Calculated properties

When the SiFI3 adsorbate on a Si/Ti-terminated (131) slab of C54-type TiSi2 (bulk axes a < b < c) is calculated with r2SCAN+rVV10//rev-vdW-DF2 (remark: the same calculation in rev-vdW-DF2 missed its lab check on binding energies; an adsorbate has partly split; close to its periodic image, so may depend on the cell's size; some starts fell apart, so it may be short-lived), the Gibbs adsorption energy within the harmonic approximation at 200 °C and 10 Pa is -1.29 eV, the Gibbs adsorption energy within the harmonic approximation at 300 °C and 10 Pa is -1.03 eV and the Gibbs adsorption energy within the harmonic approximation at 400 °C and 10 Pa is -0.77 eV.